We ran r²SCAN on PbScF7 (P-1) and found that its magnetic moment is 0.00 μB per atom.

When orthorhombic Zn3HfPN5 (Pmmn, no. 59) is calculated with r2SCAN+rVV10, the magnetic moment is 0.00 μB per atom.

When trigonal CdSb4Te4 (P-3m1, no. 164) is calculated with r2SCAN+rVV10, the magnetic moment is 0.00 μB per atom.

When trigonal ZrTa3Fe7Co (P3m1, no. 156) is calculated with PBEsol, the magnetic moment is 0.10 μB per atom.

We ran PBEsol on tetragonal Sc2VNiOs4B2 (P4/mbm, no. 127) and found that its magnetic moment is 0.00 μB per atom.

We ran r2SCAN+U on SrTi3O4 (P21/m) and found that its magnetic moment is 0.00 μB per atom.

We ran r²SCAN on orthorhombic TiZnSn6 (Aea2, no. 41) (remark: the magnetic order is undecided) and found that its magnetic moment is 0.00 μB per atom.

When orthorhombic CuCd2AuS4 (Cmmm, no. 65) is calculated with r2SCANh, the magnetic moment is 0.00 μB per atom.

We ran r²SCAN on orthorhombic In2SiO5 (Pnnm, no. 58) and found that its magnetic moment is 0.00 μB per atom.

When hexagonal MgZr8Pb3C6 (P63/mcm, no. 193) is calculated with r²SCAN, the magnetic moment is 0.00 μB per atom.

When tetragonal Mn2CuAl3 (P4/mmm, no. 123) is calculated with r²SCAN, the magnetic moment is 0.00 μB per atom.

When hexagonal La2Mg3N4 (P63/mmc, no. 194) is calculated with r²SCAN, the magnetic moment is 0.00 μB per atom.

We ran r2SCAN+U+rVV10 on PtTiSF6 (C2) and found that its magnetic moment is 0.00 μB per atom.

When orthorhombic YReFe (Imma, no. 74) is calculated with r²SCAN, the magnetic moment is 0.00 μB per atom.

We ran r²SCAN on trigonal Y2In3N5 (P3m1, no. 156) and found that its magnetic moment is 0.01 μB per atom.

We ran r2SCAN+U on orthorhombic AlCr4SiS8 (Pmc21, no. 26) and found that its magnetic moment is 1.07 μB per atom.